Simulation summary

| formula | case | theory | remark | log10 of the prefactor of the reaction from the adsorbed state in s⁻¹ (250 °C) | log10 of the rate constant of the reaction from the adsorbed state in s⁻¹ (250 °C) |
|---|---|---|---|---|---|
| (101) face of α-cristobalite (SiO$_2$) bearing 4.9 silicon–hydrogen bonds per square nanometer | reaction aniline → NHPh* + H* (by N-H scission, opening one of the surface's Si-O bonds), 1.63 nm² surface unit cell, gas-phase pressure of 10 Pa | transition-state theory on r²SCAN+rVV10 | this method missed its lab check on sticking probabilities; with estimated vibrations | 11.9 | -5.9 |
| bare TiN(100) | reaction AlMe3 → AlMe2* + Me* (AlMe3 = trimethylaluminium), 1.16 nm² cell, gas at 10 Pa | transition-state theory on r²SCAN+rVV10 | this method missed its lab check on sticking probabilities; with estimated vibrations | 12.8 | -1.9 |
| amorphous Si$_3$N$_4$ film surface with NH$_2$ and NH site densities of 4.3 and 4.3 nm⁻², respectively | reaction Mo(PhEt)2 → Mo(PhEt)* + PhEt (Mo(PhEt)2 = bis(ethylbenzene)molybdenum) at a full inhibitor layer of acetylacetone (enol) (bound by Hacac + NH2* → C5H7O2* + NH3; 3.4 per nm²), 1.16 nm² surface unit cell, gas-phase pressure of 10 Pa | transition-state theory on r²SCAN+rVV10 | not checked against measurements; from a constrained structure, not a true saddle; its edge-sharing tetrahedra may be unusually reactive; one patch of a glass that a learned potential made; the slab has a lower form; with estimated vibrations | 11.1 | -66.8 |
| bare (110) face of tungsten | reaction [C4H7O]* + HfCp2Me2 → Me* + [C4H7O]Hf(C5H5)2Me* (HfCp2Me2 = bis(cyclopentadienyl)dimethylhafnium) at a full inhibitor layer of butanal (bound by butanal → C4H7O* + ½ H2; 4.0 per nm²), less one molecule per cell,, 1.48 nm² surface unit cell, gas-phase pressure of 10 Pa | transition-state theory on r²SCAN+rVV10 | not checked against measurements; with estimated vibrations | 10.6 | 1.4 |
| bare (0001) face of ruthenium | reaction Ta(NMe2)5 → C10H29N5Ta* + H* (by C-H scission; Ta(NMe2)5 = pentakis(dimethylamido)tantalum) at a full inhibitor layer of acetylacetone (enol) (bound by Hacac → C5H7O2* + ½ H2; 2.5 per nm²), 1.57 nm² surface unit cell, gas-phase pressure of 10 Pa | transition-state theory on r²SCAN+rVV10 | not checked against measurements; with estimated vibrations | 9.6 | -0.2 |
| bare (110) face of molybdenum | reaction [C2H5O]* + Ru(EtCp)2 → EtCp* + [C2H5O]Ru(EtCp) (Ru(EtCp)2 = bis(ethylcyclopentadienyl)ruthenium) at a full inhibitor layer of ethanol (bound by EtOH → C2H5O* + ½ H2; 5.9 per nm²), 1.54 nm² surface unit cell, gas-phase pressure of 10 Pa | transition-state theory on r²SCAN+rVV10 | not checked against measurements; a structure isn't fully relaxed; an inhibitor lifts off the surface, over an unknown barrier; from a constrained structure, not a true saddle; with estimated vibrations | 12.9 | -37.7 |
| bare Cu(111) | reaction Hf(OtBu)4 → Hf(OtBu)3* + OtBu* (Hf(OtBu)4 = tetrakis(tert-butoxo)hafnium) at a full inhibitor layer of butylphosphonic acid (bound by BuPO3H2 → PC4H10O3* + ½ H2; 5.4 per nm²), less one molecule per cell,, 1.48 nm² cell, gas at 10 Pa | transition-state theory on r²SCAN+rVV10 | not checked against measurements; a surface atom is drawn up, over an unknown barrier; from a constrained structure, not a true saddle; the inhibitors move aside, over an unknown barrier; the reference layer relaxed to a lower form; with estimated vibrations | 12.7 | -23.6 |